Calculated properties

ZrO2 in P4_2/nmc, no. 137, nitrogen interstitial by HSE06 (remark: this charge state isn't settled) → r_min(N–O), charge state q = +3 1.22 Å, r_min(N–O), charge state q = +1 1.42 Å, r_min(N–O), charge state q = -1 1.46 Å
YAG (Al5Y3O12), nitrogen on the oxygen site by HSE06 → r_min(N–O), charge state q = +5 1.21 Å, off-center displacement of N (charge state +5) 1.49 Å, r_min(N–O), charge state q = +4 1.31 Å, off-center displacement of N (charge state +4) 1.42 Å, r_min(N–O), charge state q = +2 1.40 Å, off-center displacement of N (charge state +2) 0.69 Å
alpha-Ga2O3 in R-3c, no. 167, nitrogen on the oxygen site by r²SCAN (remark: this charge state isn't settled) → r_min(N–O), charge state q = +5 1.28 Å, off-center displacement of N (charge state +5) 1.57 Å, r_min(N–Ga), charge state q = -1 1.88 Å, off-center displacement of N (charge state -1) 0.05 Å
ZrHfO4 in P2_1, no. 4, nitrogen on the oxygen site, ordered alloy, 2a site coordinated by 2 Zr, 1 Hf and 1 O at an average distance of 2.21 Å by HSE06 → r_min(N–O), charge state q = +2 1.38 Å, off-center displacement of N (charge state +2) 1.01 Å, r_min(N–O), charge state q = +1 1.52 Å, off-center displacement of N (charge state +1) 0.40 Å, r_min(N–Zr), charge state q = 0 2.11 Å, off-center displacement of N (charge state 0) 0.03 Å